Task: estimate the DD-r2SCAN result for substitutional iron on the silicon site (FeSi) in α-quartz silica (No. 154) (in its lowest form at each charge) (remark: the supercell may bias an open shell's anisotropy; not checked against measurements).
Answer: lowest principal value of the elastic dipole tensor for q = -1, EF = E_VBM (positive = expansive) 0.9 eV, second-largest principal value of the elastic dipole tensor Pij at q = -1 with the Fermi level at the valence band edge (positive sign for expansion) 2.2 eV and P1 in the -1 charge state for EF = Ev (elastic dipole principal values ordered P1 ≥ P2 ≥ P3, positive for dilatation of the crystal) 6.7 eV

Task: estimate the LAK on r2SCAN geometries result for a Ga atom (bonded to 4 O; 3.44 Å from the defect) at interstitial H (charge +1; as a hydroxyl; nearest metals Zn at 2.4 Å, Zn at 2.4 Å, Ga at 2.7 Å, In at 2.9 Å and Zn at 3.4 Å) in amorphous InGaZnO4 of low density (4.75 g/cm³) (remark: such values missed their lab check; a learned potential made the glass; the sign means little, as η is near 1).
Answer: C_Q(⁷¹Ga) -10.5 MHz

Q: What does r2SCAN give for S substituting for Si at the coincidence interface of C54 TiSi2(001) with Ta-terminated WC-type TaN(0001) (one solute atom per 1.38 nm², matched at 7:19 surface cells, rotated by 4.2°, TaN strained by -1.2% and -1.8%, with a the shortest axis and c the longest) (remark: not checked against measurements; an idealized interface, with no sites tried inside the TaN; the host has moments that may be an artifact)?
A: The min E_seg vs. substitutional solute in bulk TiSi₂ (E_seg < 0: segregation favored) is -1.35 eV.

Task: estimate the PBEsol result for NaIrO₃ (No. 63) (r2SCAN structure, axes a < c < b).
Answer: areal ballistic conductance for transport normal to the (111) plane 0.648 ×10¹⁵ S/m²

Task: estimate the r2SCAN result for the 18 Zn atoms in amorphous In-Ga-Zn oxide (In:Ga:Zn = 1:2:1) (defect-free, quenched sample 2) (remark: not checked against measurements; a learned potential made the glass).
Answer: atom-to-atom spread (1σ) of the initial-state Zn 1s shift 0.22 eV, minimum initial-state Zn 1s binding energy shift relative to the mean -0.29 eV and ΔBE_max(Zn 1s) (initial-state approximation, referenced to the site average) 0.48 eV

Task: estimate the r2SCAN ΔSCF result for an In atom (with a share of the trapped electrons; neighbours O at 2.10, 2.15, 2.25 and 2.27 Å; nearest metal Ga at 2.60 Å; 4.53 Å from the defect) at interstitial H (charge -1; as a hydroxyl; nearest metals Ga at 2.4 Å, In at 2.7 Å, In at 2.8 Å, In at 2.8 Å and In at 3.2 Å) in a-In-Ga-O (cation ratio In:Ga = 2:1) (remark: not checked against measurements; a learned potential made the glass; it may ionize in a larger cell; metals trap two of the electrons, and in HSE06 such forms are almost never as stable as charge +1; without the cell's charged background, about 0.2 eV higher per unit of positive charge).
Answer: In 3d chemical shift in binding energy, referenced to the average of all In sites in the defect-free film -0.51 eV

Task: estimate the HSE06 + Boltzmann transport with a constant mean free path result for CaAl₂Ge₂ (No. 164) (r2SCAN structure) (remark: the same calculation in r2SCAN missed its lab check; its Fermi surface is small, so slight doping could change this greatly; the mean Hall coefficient's sign depends on the scattering that is assumed; so anisotropic that a polycrystal's value can lie far from the mean).
Answer: weak-field ordinary Hall coefficient at 295 K with the magnetic field along the a axis -64.4 ×10⁻¹⁰ m³/C, ordinary Hall resistivity per unit field ρH/B at 295 K for weak B along c (negative for electron-like conduction) -90.9 ×10⁻¹⁰ m³/C and ordinary Hall effect (OHE) coefficient averaged over orientations at 295 K (weak field, negative for electrons) -73.2 ×10⁻¹⁰ m³/C

Task: estimate the HSE06 result for interstitial Al in wurtzite AlN (P63mc) (charge +2, spin 1/2, about C3v symmetry, nucleus: N with 5 Al at 1.83 to 2.21 Å, 1.83 Å from the atom with the most spin, mean of 3 alike) (remark: this charge is never the stable one).
Answer: isotropic ¹⁴N hfcc 16.6 MHz, nitrogen-14 anisotropic hyperfine parameter (A∥ − a)/2 1.61 MHz, e²Qq/h (¹⁴N) -0.09 MHz, Voronoi atomic spin population ρ 0.034 electrons, local s-channel spin population (PAW-sphere projection) 0.005 electrons and net p-electron spin within the atom's projector augmented-wave sphere 0.018 electrons

Q: What does r2SCAN give for slip by 1/3[-12-10] on (10-10) in osmium (No. 194) (under 2% tensile biaxial strain in the plane)?
A: The Burgers vector magnitude of the slip is 2.793 Å.

Q: What does HSE06 on r2SCAN+rVV10 geometries give for silicon-doped tetragonal-phase ZrO₂ (P42/nmc), doping level 6.25% of cation sites (clamped to the polar phase's (111) plane at +3% biaxial strain, in its own lowest orientation, one quasi-random Zr30Si2O64 cell) (remark: the same calculation in r2SCAN+rVV10 missed its lab check; the tetragonal cell is distorted, and is tetragonal only on average)?
A: The energy difference ΔE w.r.t. the monoclinic (m) film is -33.3 meV per formula unit.

Task: estimate the r2SCAN+rVV10 result for Pt(MeCp)Me3 adsorbed on bare C54-TiSi2(001) (coverage 0.64 per nm², intact) (remark: not checked against measurements; partly dissociated, with a bond stretched by over 18%; the thin slab distorts; the surface is metastable, as it has a lower form; at best metastable, as a reacted form is lower in r2SCAN+rVV10).
Answer: adsorption energy, negative when adsorption is favourable -3.00 eV

Task: estimate the transition-state theory on CCSD(T)//PBE0-D3(BJ) with Lindemann falloff result for the gas-phase reaction AlH2Cl → AlCl + H2 (remark: the same calculation in ωB97M-V missed its lab check on main-group rates).
Answer: common logarithm of the gas-phase rate coefficient in s⁻¹ at 300 °C, N₂ pressure 100 Pa -16.9

Q: What does RPBE on r2SCAN geometries give for copper diffusing interstitially in molybdenum mononitride (No. 62) (axes b < c < a) (remark: not checked against measurements; the perfect host can distort, which makes this less sure)?
A: The activation energy for migration in the [010] direction is 1.53 eV, the in-plane migration barrier, (100) plane is 1.70 eV, the migration barrier in all three dimensions is 2.25 eV and the transition-state solution energy of Cu, highest saddle, vs. elemental bulk Cu is 7.89 eV.

Q: What does transition-state theory on HSE06-D3(BJ)//r2SCAN+rVV10 give for the reaction Ru(C6H6)(chd·H)* + H2 → Ru(chd·H)(H2)* + C6H6 (with the co-reactant's H-H bond parted) on amorphous Si3N4 with 4.3 NH2 and 4.3 NH per nm², carrying the product of N-H* + Ru(C6H6)(chd) → N-Ru(C6H6)(chd·H)* (1.16 nm² cell, gas at 10 Pa) (remark: not checked against measurements; its edge-sharing tetrahedra may be unusually reactive; one patch of a glass that a learned potential made; the precursor's own reaction is doubtful; the slab has a lower form)?
A: The Arrhenius-form activation energy for release of the gaseous product from the surface at 250 °C is 0.90 eV and the log10(k_des/s⁻¹) of the gaseous product at 250 °C is 7.7.

Task: estimate the HISS result for O vacancy in the vicinity of the a-InGaZnO₄/a-SiO₂ interface (model no. 2) (5.4 Å into the amorphous SiO2 from interface 1, total charge 0, reaction: Si-Si + NH3 → Si-NH2 + H-Si) (remark: one path at one site in one model; not checked against measurements).
Answer: forward reaction barrier 2.81 eV, barrier height for the reverse reaction 2.21 eV and reaction energy 0.60 eV

Task: estimate the LAK result for Ba₂BiSb₂ (No. 71) (r2SCAN structure, axes a < b < c) (remark: without dispersion, so weakly bound layers or chains may lie too far apart).
Answer: areal ballistic conductance for transport normal to the (111) plane 0.286 ×10¹⁵ S/m²

Q: What does optB88-vdW//rev-vdW-DF2 give for adsorbed SiH₃N(C(CH₃)(NCH(CH₃)₂))(CH(CH₃)₂) on CoSi₂(110) (Co/Si termination) (remark: the same calculation in rev-vdW-DF2 missed its lab check on binding energies; some starts fell apart, so it may be short-lived)?
A: The harmonic free energy of adsorption at 10 Pa and 200 °C is 0.50 eV, the harmonic free energy of adsorption at 10 Pa and 300 °C is 0.78 eV and the harmonic free energy of adsorption at 10 Pa and 400 °C is 1.07 eV.

Task: estimate the scalar-relativistic ωB97M-V result for a neutral He atom interacting with a neutral Si atom in vacuum (lowest electronic state found, relative to the separate atoms) (remark: not checked against measurements).
Answer: interatomic potential energy U(r) at r = 0.6 Å 66.53 eV, interatomic potential energy U(r) at r = 0.7 Å 39.56 eV, interatomic potential energy U(r) at r = 0.8 Å 23.72 eV, interatomic potential energy U(r) at r = 0.9 Å 14.40 eV, interatomic potential energy U(r) at r = 1 Å 8.889 eV and interatomic potential energy U(r) at r = 1.1 Å 5.614 eV

Task: estimate the r2SCAN+rVV10 result for SiF2 adsorbed on bare Si(100), with buckled dimers (p(2×2)) (coverage 0.85 per nm², intact) (remark: some Bader basins are ill defined).
Answer: net Bader charge of the adsorbate -0.07 e

Q: What does ωB97M(2)//PBE0-D3(BJ) give for the gas-phase reaction Ru(EtCp)(dmpd) + H2O → Ru(EtCp)(OH) + Hdmpd (dmpd: 2,4-dimethylpentadienyl) (remark: not checked against measurements)?
A: The ΔrH(298 K) is 213.9 kJ/mol.

Task: estimate the transition-state theory on optB88-vdW//r2SCAN+rVV10 result for tetrakis(dimethylamido)hafnium adsorbed on a full inhibitor layer of 3-hexyne (bound by hexyne → C6H9* + ½ H2; 3.2 per nm²) on bare Ru(0001) (1.57 nm² cell, gas at 10 Pa) (remark: not checked against measurements; with estimated vibrations).
Answer: log₁₀ of the equilibrium fractional surface coverage of the undissociated molecule at 250 °C, reactions excluded -5.8

Task: estimate the r2SCAN-D4/SMD//B3LYP-D4 result for Si–Si bond rupture in aqueous medium with F⁻ as the etching species (silicon represented by the cluster SiH(SiH₃)(OH)–SiH₃) (3 further explicit waters, etchant at 1 mol/L, associative path) (remark: this method missed its lab check; the change with temperature is unreliable; rough, as its top isn't a saddle).
Answer: log10 of the Eyring rate constant per bond (s⁻¹) at 80 °C and 1 M etchant 2.9

Q: What does optB88-vdW//rev-vdW-DF2 give for SiHBr(ads) on Mo(321) (remark: the same calculation in rev-vdW-DF2 missed its lab check; some starts fell apart, so it may be short-lived)?
A: The formation energy (gas-phase references: SiH₄, HBr, H₂) is -3.08 eV.

Q: What does r2SCAN+rVV10 give for a single Cu adatom on one layer of pseudomorphic Zn on Cu(100) (remark: not checked against measurements; the added element's arrangement is assumed)?
A: The hopping barrier along the easiest diffusion direction is 0.130 eV and the adatom–surface atom exchange barrier, Eex is 0.191 eV.